Computed values

amorphous In-Ga-Zn oxide (In:Ga:Zn = 3:1:2), O atom (neighbours Ga at 1.83 Å (which has 4 O), In at 2.06 Å (6 O), In at 2.13 Å (4 O); 3.26 Å from the defect) at an O vacancy with one H 2.7 Å away (charge 0; as H on metal; the missing O was bonded to 1 In, 1 Ga and 2 Zn; the metals nearest to the vacant site are Ga at 1.7 Å, In at 2.0 Å, Zn at 2.8 Å, Zn at 3.0 Å and Zn at 3.0 Å)
functional: HSE06 on r2SCAN geometries
remark: not checked against measurements; a learned potential made the glass; it may ionize in a larger cell; this form is never the stable one in HSE06
¹⁷O isotropic hfcc: -41.7 MHz
principal ¹⁷O HFCC (smallest in magnitude): -33.5 MHz
intermediate-magnitude ¹⁷O A-tensor principal component: -33.7 MHz
principal value of A(¹⁷O) with the largest magnitude: -57.9 MHz

amorphous Ga-Zn-O with Ga:Zn = 2:1, H atom (neighbours Zn at 1.66 Å (which has 3 O), Ga at 1.83 Å (4 O); nearest O at 2.40 and 2.54 Å) at an O vacancy holding one H (charge 0; as H on metal; the missing O was bonded to 2 Ga and 2 Zn; nearest metals Zn at 1.9 Å, Ga at 2.0 Å, Zn at 2.4 Å, Ga at 2.4 Å and Zn at 3.4 Å)
functional: r2SCAN meta-GGA
remark: a learned potential made the glass; it may ionize in a larger cell; this form is never the stable one in HSE06
l = 0 component of the spin population in the atom's PAW augmentation sphere: 0.017 electrons

titanium monosilicide (space group Pnma), migration of the Rh interstitial, axes b < c < a
functional: r2SCAN meta-GGA
remark: not checked against measurements
migration energy along [010]: 1.47 eV
migration barrier in all three dimensions: 1.63 eV
highest saddle-point energy along the Rh diffusion path relative to bulk Rh: 4.06 eV

β-Ga2O3 (space group C2/m), Hf on Ga's site next to Mg on Ga's site, in its lowest form at each charge
functional: HSE06 hybrid DFT
remark: not checked against measurements
Ω_rel at q = 0: 10.6 Å3
strain derivative of the formation energy in charge state 0 under tensile biaxial strain in the (001) plane: -168 meV/%
strain coefficient of the formation energy for uniaxial stress along [100], tension positive, charge state q = 0: -41 meV/%

Ni thermal ALD on Ni(111) with Ni(acac)2 as precursor, O2 as first co-reactant and CH3OH as second co-reactant, doses: 10 Pa for 2 s then 100 Pa for 10 s then 100 Pa for 10 s, with 5 s purges, acac: acetylacetonate
functional: a mean-field microkinetic model on r2SCAN+rVV10//rev-vdW-DF2 (worse than guessing on published processes)
remark: this model missed its lab check; the model has no sink for the precursor's carbon, so any that stays limits growth; saturation is unsure, as dense layers rebuild the surface; no growth of Ni; that may be false, as this functional puts deposition too far uphill
net Ni deposition per ALD cycle at 400 °C: 0.15 atoms/nm²

indium gallium zinc oxide (space group R3m), interstitial N atom, with the pure elements as reservoirs
functional: HSE06 hybrid DFT
remark: a lower state may be missing; not checked against measurements
formation energy (charge +3, Fermi level at VBM): -0.26 eV

monoclinic hafnium oxide, Sc substituting for Hf adjacent to Lu substituting for Hf, charge -1, spin 1/2, about C1 symmetry, nucleus: O with 1 Sc at 2.10 Å, 1 Hf at 2.20 Å and 1 Lu at 2.24 Å, with the most spin
functional: r2SCAN on HSE06 geometries
remark: this charge is never the stable one; in a test radical the isotropic part was over 25% off the all-electron value
a_iso(¹⁷O): -83.5 MHz
anisotropic part b of the ¹⁷O hyperfine interaction (A∥ = a_iso + 2b): -108 MHz

O vacancy with added Cl near the interface of orthorhombic Hf0.5Zr0.5O2(100) on amorphous Al2O3, 0.0 Å into the amorphous Al2O3 from interface 1
functional: HSE06 hybrid DFT
remark: one site in one model; a lower structure may be missing; not checked against measurements
E_bind of Cl (isolated-atom reference, positive = stable against loss of the atom), same charge +2 with and without the atom: 0.06 eV
binding energy (positive if bound) relative to a free Cl atom (Fermi level at the VBM of orthorhombic Hf0.5Zr0.5O2): 0.65 eV
binding energy (positive if bound) relative to a free Cl atom (Fermi level at mid-gap of orthorhombic Hf0.5Zr0.5O2): 1.43 eV

amorphous Ga-Zn-O with Ga:Zn = 5:1, Ga atom (neighbours O at 1.84, 1.86 and 1.89 Å; H at 1.58 Å; nearest metal Ga at 2.77 Å; 1.58 Å from the defect) at an O vacancy with one H 2.4 Å away (charge -1; as H on metal; the missing O was bonded to 2 Ga and 1 Zn; the metals nearest to the vacant site are Ga at 1.5 Å, Zn at 1.7 Å, Ga at 2.1 Å, Ga at 2.6 Å and Ga at 2.9 Å)
functional: HSE06 ΔSCF on r2SCAN geometries
remark: not checked against measurements; a learned potential made the glass; metals trap two of the electrons; without the cell's charged background, about 0.2 eV higher per unit of positive charge
ΔBE(Ga 2p) relative to the Ga mean in the defect-free film: -0.58 eV

pristine Cu2O(111), surface Cu atom (bonded to O, and to Br of the adsorbate; 0.6 Å below the adsorbate-free surface's top heavy atom) beside reacted HBr (split into Br (on Cu) and H (on O)), coverage 0.81 per nm²
functional: r2SCAN ΔSCF on r2SCAN+rVV10 geometries
remark: its lab check passed, but had no case like this; another termination may be more stable; the surface is metastable, as it has a lower form; includes a rearrangement of the slab; its calibration, in a metal, may not carry over; other products may be lower; less sure for a transition metal in a compound
BE(Cu 2p3/2) relative to E_vac of the surface prior to adsorption (single-line experimental calibration): 937.62 eV

polar Pca2₁ HfO2 with cation-site fractions of 6.25% Ca and 6.25% W, stress-free, one quasi-random Hf28Ca2W2O64 cell, uniform polarization reversal with oxygen crossing the cation planes, through Pbcm
functional: HSE06 on r2SCAN+rVV10 geometries
remark: not checked against measurements
polarization reversal barrier: 178.6 meV per formula unit

β-Si3N4(0001) surface with 6.0 NH2/nm² and 6.0 NH/nm², reaction N-GaMe2* + NH3 + NH3 → N-GaMe(NH2)* + CH4 + NH3 (co-reactant's ligand exchange; following N-H* + GaMe3 → N-GaMe2* + CH4; the grafted Ga is bonded to one N and one NH2 of the surface), 1.50 nm² cell
functional: r2SCAN+rVV10
remark: this method missed its lab check on barriers
E_act (adsorbed reactants → TS): 1.72 eV
ΔE‡ relative to separated reactants: 0.85 eV
reverse energy barrier from the product state before desorption: 1.76 eV

bixbyite yttrium oxide, vacant O site adjacent to N substituting for O, charge 0, spin 1/2, about C1 symmetry
functional: PBEsol on HSE06 geometries
combined contribution of all nitrogen atoms to the net spin magnetisation: 0.03 electrons
combined contribution of all oxygen atoms to the net spin magnetisation: 0.25 electrons
combined contribution of all yttrium atoms to the net spin magnetisation: 0.72 electrons

aluminum nitride, Ti substituting for Al adjacent to Mg substituting for Al, charge -1, spin 1/2, about Cs symmetry, nucleus: Al with 4 N at 1.84 to 1.90 Å, 3.12 Å from the atom with the most spin, mean of 2 alike
functional: PBEsol on HSE06 geometries
e²qQ/h of ²⁷Al: 2.91 MHz
Voronoi spin population of the atom: 0.004 electrons

V_Si(H)_4 defect near the interface of a SiO2 overlayer on Si-strained Si0.75Ge0.25(110), 2.9 Å into the Si0.75Ge0.25 from interface 1
functional: HISS
remark: one site in one model; not checked against measurements
binding energy relative to 4 free H atoms (positive if bound), Fermi level at the CBM of Si0.75Ge0.25: 10.90 eV

extra beryllium atom in CH2-bridged organosilicate glass (SiCOH) with a CH2 bridge fraction of 0.25, charge 0, mean over cells
functional: r2SCAN meta-GGA
remark: the glass is a bond-switching model
Bader charge of Be at the start of migration: 1.71 e
net spin moment at the start of migration: 0.0 Bohr magnetons
d_min(Be–X), X = any atom, migration initial state: 1.37 Å
deformation energy of the glass, initial site of the hop: 5.56 eV

reaction SiCl3OC(CH3)(CHC(CH3)(O))* ⟶ acac* + SiCl3* on a ScSi(010) slab terminated by Sc and Si (cell axes ordered c < a < b), acac: acetylacetonate
functional: harmonic transition-state theory on optB88-vdW//rev-vdW-DF2
remark: the same calculation in rev-vdW-DF2 missed its lab check on barriers; a lower, chelated state may have been missed; the path may rise further; it probably has a faster way to split; only an estimate, as no saddle converged
decadic logarithm of the forward rate coefficient in s⁻¹ at 200 °C: 11.5
decadic logarithm of the forward rate coefficient in s⁻¹ at 300 °C: 11.7
decadic logarithm of the forward rate coefficient in s⁻¹ at 400 °C: 11.7

a free-standing (010) film of 8 cation layers cut from non-polar orthorhombic (Pbcn) ZrO2, indexed on a 5.0 × 5.6 × 5.2 Å cell, bare
functional: r2SCAN+rVV10
remark: not checked against measurements; the Pbcn crystal isn't quite a minimum; it may have no barrier to the lower form; only metastable
CN_eff (cation layer 3 from the surface, two-face average): 5.8
CN_eff (cation layer 4 from the surface, two-face average): 5.8

adsorbed SiH2Cl2 → adsorbed SiH2Cl + adsorbed Cl on Co/Si-terminated CoSi(100) bearing 3.2 Me-amd ligands per nm², 1.56 nm² cell, Me-amd: N,N'-dimethylacetamidinate
functional: optB88-vdW//rev-vdW-DF2
remark: not checked against measurements; it may split as it lands; the layer rearranges into a lower form than its reference; the layer has a lower arrangement that the search missed
energy of reaction with all species adsorbed separately: -0.83 eV

surface reaction (CH3)3CNH2_ads → CH3C(CH2)(CH3)NH2_ads + H_ads on Mo(110) with 3.6 × 10¹⁴ cm⁻² of preadsorbed N(CH3)2, 1.12 nm² cell
functional: r2SCAN+rVV10//rev-vdW-DF2
remark: the same calculation in rev-vdW-DF2 missed its lab check on clean surfaces' barriers; the layer rearranges into a higher form than its reference, and a lower one may exist
transition-state energy relative to the adsorbed reactant: 0.81 eV
transition-state energy relative to the gas-phase reactant: 0.51 eV
difference in gas-referenced transition-state energy between the covered and clean surfaces (covered − clean): 1.34 eV

HZO (space group Pc), interstitial H atom adjacent to Ti substituting for Hf, polar orthorhombic phase, Hf and Zr in alternate (001) planes, charge 0, spin 1/2, about C1 symmetry, nucleus: O with 1 Hf at 2.03 Å, 1 Zr at 2.12 Å, 1 H at 2.14 Å and 1 Ti at 2.15 Å, 2.15 Å from the atom with the most spin
functional: HSE06 hybrid DFT
a_iso(¹⁷O): 2.49 MHz
anisotropic part b of the ¹⁷O hyperfine interaction (A∥ = a_iso + 2b): -1.39 MHz
nuclear quadrupole coupling constant of ¹⁷O: 1.68 MHz
asymmetry of the EFG tensor: 0.51
Voronoi spin population of the atom: 0.009 electrons
local p-channel spin population (PAW-sphere projection): -0.001 electrons

ruthenium monosilicide (space group Pm-3m), Pt diffusing by the vacancy mechanism, on Si's site, paired with a vacancy of Si
functional: r2SCAN meta-GGA
Bader charge of Pt in the lowest-energy configuration: -0.52 e
m_Pt, lowest-energy state: 0 Bohr magnetons
relaxation volume in the lowest-energy state: -0.5 Å3
closest Pt-Ru contact in the lowest-energy structure: 2.59 Å
closest Pt-Si contact in the lowest-energy structure: 2.89 Å

homogeneous gas reaction in which Mo(CH3)Cl4 and Al(CH3)3 swap ligands to yield Mo(CH3)2Cl3 and Al(CH3)2Cl
functional: transition-state theory with Eckart tunneling on PW6B95-D3(BJ)//ωB97X-D3(BJ)
remark: not checked against measurements; in ωB97M-V at 300 °C it's limited by collisions, so only an upper bound; overstated, as the saddle lies below the reactants
log10 k_HPL at 100 °C (k in cm³/molecule/s): -9.5
log10 k_HPL at 200 °C (k in cm³/molecule/s): -9.5
log10 k_HPL at 300 °C (k in cm³/molecule/s): -9.7
log10 k_HPL at 400 °C (k in cm³/molecule/s): -10.3

amorphous indium gallium zinc oxide with an atomic ratio of In:Ga:Zn = 2:1:3, O atom (bonded to 2 In, 1 Ga and 1 Zn; 2.82 Å from the defect) at an O vacancy (charge 0; the missing O was bonded to 2 In and 1 Zn; nearest metals In at 1.7 Å, In at 2.2 Å, Zn at 2.4 Å, In at 3.0 Å and In at 3.1 Å)
functional: LAK on r2SCAN geometries
remark: such values missed their lab check; a learned potential made the glass; the sign means little, as η is near 1
¹⁷O NMR quadrupolar coupling parameter C_Q: -2.65 MHz

gas-phase abstraction Ti(N(CH3)2)2Cl2 + O → Ti(CH3NCH2)(N(CH3)2)Cl2 + OH
functional: PW6B95-D3(BJ)//ωB97X-D3(BJ)
remark: the same calculation in ωB97M-V missed its lab check on transition metals' reaction enthalpies
298 K reaction enthalpy: -109.3 kJ/mol

amorphous indium gallium zinc oxide with an atomic ratio of In:Ga:Zn = 1:3:2, Zn atom (bonded to 4 O; 3.75 Å from the defect) at interstitial H (charge +1; as a hydroxyl; nearest metals Ga at 2.3 Å, Ga at 2.4 Å, Zn at 2.5 Å, Zn at 2.9 Å and Ga at 3.1 Å)
functional: r2SCAN meta-GGA
remark: not checked against measurements; a learned potential made the glass; includes a lasting rearrangement of the glass; without the cell's charged background, about 0.2 eV higher per unit of positive charge; with the core hole its sign may differ
initial-state zinc 1s core-electron binding energy minus its mean value in the film without defects: 0.62 eV
Zn 1s BE shift (initial state only, same atom, defective minus pristine): -0.04 eV

gallium antimonide, interstitial H atom, charge +1, C3v symmetry, local vibrational mode: the highest of 2, mainly a stretch of Sb-H
functional: r2SCAN meta-GGA
remark: rough, as the stretch pulls hard on its neighbours
ω_harm: 1782 cm^-1
harmonic mode frequency ω (64-site supercell, Brillouin zone sampled at one point): 1761 cm^-1
harmonic vibrational frequency of the deuterated defect (H → D): 1263 cm^-1

HF-mediated Hf–O bond scission in the HfO2 model cluster Hf(OH)F2-OHf(OH)3 in water, 3 further explicit waters, etchant at 1 mol/L, a path on which the metal first binds the new group
functional: ωB97M-V/C-PCM//B3LYP-D4
remark: this method missed its lab check; includes the metal's uptake of water; the metal may hold too few waters; forms with a further bridge, which can be much lower, were left out
free energy of the pre-reaction complex with respect to the isolated reactants at 25 °C: -150.9 kJ/mol
ΔG_TS1 referenced to the separate reactants (Hf–F bond making and H transfer, T = 25 °C): -123.1 kJ/mol
G(intermediate) − G(separated reactants) at 25 °C (bond intact, new non-aqua ligand on the metal): -225.5 kJ/mol
Gibbs energy at 25 °C of the second transition state, where the hafnium–oxygen bond breaks, referenced to infinitely separated reactants: -151.7 kJ/mol
relative free energy of the product complex (PC) at 25 °C, with the sum of the isolated reactants set to zero: -174.5 kJ/mol

GaN (wurtzite), Mg content 8.33% and Zr content 8.33% of cation sites, (0001) film at -2% biaxial strain, one quasi-random Ga40Mg4Zr4N48 cell, uniform polarization reversal through the layered hexagonal structure
functional: r2SCAN meta-GGA
remark: the same calculation in r2SCAN+rVV10 missed its lab check; real films switch at far lower fields
Ec,int from the path's maximum slope, forward direction: 42.0 MV/cm
backward intrinsic coercive field (maximum-slope estimate from the switching path): 41.7 MV/cm

rutile (titanium dioxide), vanadium substituting for Ti, net spin 0 μB at charge +1 and 1 μB at charge 0
functional: r2SCAN meta-GGA
remark: depends on the cell's size; from an extrapolated curve; such barriers missed their lab check, and real ones can be far lower
classical electron capture barrier at charge +1 from the configuration coordinate diagram: 0.01 eV
Marcus electron-capture barrier, q = +1: 0.01 eV

interstitial H close to the interface of Al2O3 on the In-terminated (001) surface of InAs, 0.1 Å into the amorphous Al2O3 from interface 2, the lower cation-terminated (001) face of InAs against Al2O3, bonded to 1 O at charge +1, bonded to 1 O at charge -1
functional: HSE06 hybrid DFT
remark: one site in one model; one charge is only metastable; includes a wider rearrangement of the stack; the H stays a proton, with its electrons on the stack's own atoms; an unsure charge correction; this method missed its lab check; includes rebonding
mass-weighted displacement ΔQ between charge states +1 and -1: 10.7 amu^½ Å

GaAs (110) surface, OH:Ga = 1:1 and H:As = 1:1 in the top layer, OH on Ga and H on As, reaction O-H* + InMe3 → O-InMe2* + CH4 (first ligand exchange), 1.35 nm² cell
functional: transition-state theory on r2SCAN+rVV10
remark: this method missed its lab check on barriers
log10 of the surface reaction rate constant in s⁻¹, starting from the adsorbed state, at 300 °C: 7.6
log10 of the surface reaction rate constant in s⁻¹, starting from the adsorbed state, at 400 °C: 8.4